First-principles data

According to GGA-PBEsol, magnesium-doped Hf0.5Zr0.5O2, monoclinic P21/c polymorph, 6.25% cation-site substitution, 3.12% of O sites vacant as compensation (+2% biaxial strain relative to the polar phase's (111) plane, lowest-energy orientation for this phase, one Hf15Zr15Mg2O62 SQS cell) (remark: not checked against measurements) has a one third of the trace of the static dielectric tensor at fixed strain of 20.5, a static permittivity normal to the film at fixed strain, with its long axis at about 55° to the film's normal, its twofold axis at about 55° to the film's normal and the normal within its obtuse angle of 19.9, a mean high-frequency relative permittivity of 5.12, a smallest principal static relative permittivity, strain-clamped of 17.5, an intermediate principal static dielectric constant at constant strain of 20.9 and a largest eigenvalue of the static dielectric tensor at fixed strain of 23.1.
According to r2SCAN+rVV10, one Mn atom on unsupported monolayer hexagonal BN containing a Stone-Wales defect (adsorption geometry, approach from the underside) (remark: the atom heals the defect) has a QTAIM charge of Mn of 0.05 e, a Hirshfeld spin moment of Mn of 5.02 Bohr magnetons, a total magnetization of 5 Bohr magnetons, a r_min(Mn–B) of 3.73 Å and a r_min(Mn–N) of 3.74 Å.
According to RPBE//r2SCAN+rVV10, the etch step *TaCl3 + *Cl → TaCl4(g) (the Ta is an adatom, and takes Cl from the terrace) on Ta(110) with 0.8 Cl per nm² on its terrace (1.23 nm² cell) (remark: not checked against measurements; its electronic state is in doubt) has a reaction energy with the products still adsorbed of 0.60 eV.
According to RPBE, the fcc Ir(111)/Si (6.9 atoms/nm²)/fcc Ir(111) interface (stack order bottom → top, close-packed atomic rows parallel, both electrodes aligned) (remark: the same calculation in r2SCAN missed its lab check; an idealized interface) has a lowest work of separation over all cuts of 3.40 J/m^2.
At the r2SCAN+rVV10 level, a freestanding ZrO2 membrane with (111) faces and 3 cation layers, derived from the polar oIII polymorph (Pca2_1) (c as the polar axis, 4 O removed from each side per 46 Å² cell, 2 F added for every O removed) (remark: not checked against measurements; includes the effect of the field from its faces' net charge; it may have no barrier to the lower form; only metastable) shows a surface excess energy per unit area, averaged over the top and bottom surfaces and referenced to the crystal and free HF and H2O at 0 K of -0.979 J/m^2, a relative energy ΔE with the bulk m-phase (P21/c) and isolated HF and H2O at 0 K as reference states of -431.5 meV per cation, a ΔE per O → 2 F exchange vs. the bare slab (HF in, H2O out, negative if favorable) of -1.786 eV and a ΔE above the lowest-energy configuration found for the same film of 38 meV per cation.
According to HISS + transition-state theory with a kT/h prefactor, a near-interface Ga dangling bond backed by three N, Al2O3 on Al0.25Ga0.75N(0001) (0.9 Å into the Al0.25Ga0.75N from interface 1, the Ga face, (0001), of Al0.25Ga0.75N against Al2O3, total charge 0, reaction: Ga• + HF → Ga-F + H) (remark: one path at one site in one model; the released atom ends up bonded, not free; the reactants have a lower arrangement; not checked against measurements) has a decadic logarithm of the forward rate constant in 1/s, corrected for zero-point energy, at 125 °C of 4.2 and a decadic logarithm of the forward rate constant in 1/s, corrected for zero-point energy, at 400 °C of 8.0.
According to rev-vdW-DF2//r2SCAN+rVV10, acetylacetone (enol) adsorbed on H/Si(100)-(2×1) at one H per dimer atom (supercell area of 1.18 nm²) (remark: not checked against measurements) has a molecular adsorption energy, E(surface + molecule) − E(surface) − E(molecule) of -0.35 eV.
At the LC-ωPBE-D3(BJ)/SMD//B3LYP-D4 level, the Si–Si cleavage step involving two HF molecules in aqueous silicon etching (cluster model Si(SiH3)(OH)2-SiH3) (3 additional explicit water molecules, 1 M preassociated etchant, associative pathway) (remark: this method missed its lab check) shows a Gibbs free energy of the reactant complex relative to the separated reactants at 25 °C of 25.5 kJ/mol, a Gibbs free energy of the first transition state (Si-F bond formation and 3 H transfers) relative to the separated reactants at 25 °C of 63.3 kJ/mol, a Gibbs free energy of the intermediate (adduct) relative to the separated reactants at 25 °C of 48.3 kJ/mol, a ΔG(25 °C) for separated reactants → TS2 (3 H transfers accompanying Si–Si cleavage) of 94.7 kJ/mol and a Gibbs energy ΔG of the post-reactive complex relative to the reactants at infinite separation (25 °C) of -95.0 kJ/mol.
At the r2SCAN + harmonic transition-state theory level, Si DB with N_2O backbonding near the Si2N2O/Si(001) interface (3.4 Å into the amorphous Si2N2O from interface 2, total charge 0, reaction: Si• + NH3 → Si-NH2 + H) (remark: one path at one site in one model; the bonds that change differ from those named; the released atom ends up bonded, not free; only H's modes are counted; no tunnelling; not checked against measurements) shows a KIE (k_H/k_D) of the reverse reaction at 125 °C of 2.6 and a KIE (k_H/k_D) of the reverse reaction at 400 °C of 1.8.
According to LAK on r2SCAN geometries, a Ga atom (bonded to 4 O; 3.10 Å from the defect) at interstitial H (charge -1; as a hydroxyl; nearest metals Zn at 2.5 Å, Ga at 2.5 Å, In at 2.8 Å, Zn at 2.8 Å and In at 3.0 Å) in amorphous In-Ga-Zn oxide (In:Ga:Zn = 2:2:1) (remark: such values missed their lab check; a learned potential made the glass; metals trap two of the electrons, and in HSE06 such forms are almost never as stable as charge +1) has a ⁷¹Ga quadrupole coupling constant (C_Q) of -12.8 MHz.
According to harmonic transition-state theory on RPBE//rev-vdW-DF2, the dissociation of SiCl3N(C(CH3)(NCH(CH3)2))(CH(CH3)2)* into SiCl2N(C(CH3)(NCH(CH3)2))(CH(CH3)2)* and Cl* on the Si-terminated CoSi2(111) surface (remark: a lower, chelated state may have been missed; the reactant is unbound in this method, so this means little) has a log10 k_fwd (s⁻¹) at 200 °C of -3.6, a log10 k_fwd (s⁻¹) at 300 °C of -0.8 and a log10 k_fwd (s⁻¹) at 400 °C of 1.2.
At the RPBE + defect scattering theory level, a B_Ni center in AlNi (Pm-3m) (remark: not checked against measurements) shows a dρ_0/dc (c → 0) of 5.10 μΩ cm per at.%.